Co2(SeO3)(TeO3) (R3) by r2SCAN+U+rVV10 -> net magnetization 0.00 μB/atom
La$_2$Y$_{68}$Hf$_3$Mo$_{11}$O$_{144}$ (P1) by HSE06 -> calculated VBM–CBM gap 3.20 eV
CeThSb$_2$ (R-3m) by r2SCAN -> ρ 7.70 g cm⁻³, energy relative to competing phases -2 meV atom⁻¹, cohesive energy (E$_{coh}$) 5.03 eV atom⁻¹, DOS(E$_F$) 0.55 per eV per atom
FeCo$_3$Al$_2$ (P4/mmm) by r2SCAN -> ΔE$_f$ -0.42 eV atom⁻¹
Zr3Ga2Ge3Te (Pmmn) by r2SCAN -> average surface energy γ$_{avg}$ of the Wulff particle 0.31 J m-2, Wulff area fraction of the main facet family 84 %, flatness of the Wulff polyhedron 9.18, crystal elongation from the Wulff construction 1.16, Wulff shape sphericity Ψ 0.44
ZnAu$_2$O$_4$ (I4$_1$/amd) by HSE06+D3 -> net magnetization 0.00 μB/atom
Tl$_{23}$Cu$_8$RuBr$_{48}$ (P-1) by r2SCAN+U+rVV10 -> bulk modulus B$_0$ 27 GPa
RuPtAs (Fm-3m) by r2SCAN+rVV10 -> bulk modulus B$_0$ 223 GPa
Co24Al5 (I-43m) by r2SCAN -> ρ 7.84 g cm⁻³, energy relative to competing phases 90 meV atom⁻¹, cohesive energy (E$_{coh}$) 4.63 eV atom⁻¹, DOS(E$_F$) 0.82 per eV per atom
BeSi$_4$O$_9$ (C2) by HSEsol -> calculated VBM–CBM gap 7.54 eV
Li2CuAl (F-43m), (110) surface by r2SCAN -> work function φ 3.80 eV
Zr12Sn2TcSiO32 (Fmm2) by PBE0 (remark: the magnetic order is undecided) -> highest magnetic moment on any atom 1.74 Bohr magnetons, volume magnetization μ$_{0M}$ 0.07 T
AgPN2 (I-42d), Pd on Ag's site by the study of a defect (r2SCAN, against HSE06's band edges) -> ΔH$_f$ of the defect at E$_F$ = E$_{VBM}$ + E$_g$/2 in its most favorable growth limit 1.11 eV
thallium indium disulfide (R-3m) by r2SCAN -> ΔE$_f$ -0.70 eV atom⁻¹
ScMnSi (Pnma) by r2SCAN -> mean atomic volume 16.5 Å³/atom
LaI$_2$Cl(20-1) (P2$_1$/m) by r2SCAN+rVV10 -> surface energy σ 0.22 J m-2
RbLa$_7$Cu$_{16}$O$_{32}$ (P2) by r2SCAN+U -> shear modulus G 48 GPa, elastic modulus 129 GPa
Sc$_3$TiAs$_4$(11-20) (R-3m) by r2SCAN -> adsorption energy of intact H$_2$ (r²SCAN) -0.30 eV
KB$_2$C$_4$N (P-1) by r2SCAN+rVV10 -> net magnetization 0.00 μB/atom
MgCdS2 (R32), (01-15) surface by r2SCAN -> surface energy σ 0.38 J m-2
Sr$_2$BiNiO$_6$ (P2$_1$/c) by r2SCAN -> bulk modulus B$_0$ 135 GPa
V3Be2Si (Cmcm), (131) surface by r2SCAN -> surface energy σ 3.00 J m-2
TiTcSi(20-21) (P-62m) by LDA -> surface energy σ 3.00 J m-2
ordered Hf$_{7.5}$Ti$_{3.5}$W$_{0.5}$Mo$_{0.5}$O$_{24}$ (Cmm2) by r2SCANh -> calculated VBM–CBM gap 1.31 eV